Simulation summary

compound  space group  method  result
RbCo2F7  I41/amd  r²SCAN+U  mass per unit volume 4.03 g/cm3
NaAlTe2  I-42d  r²SCAN  mass per unit volume 3.74 g/cm3; cohesion energy 3.14 eV atom⁻¹
FeCrO3(PO4)  P1  r²SCAN+U  mass per unit volume 3.33 g/cm3; decomposition energy ΔE_d (compound minus competing phases) 22 meV per atom
LiAuCl2  P42/mcm  rev-vdW-DF2  mass per unit volume 4.43 g/cm3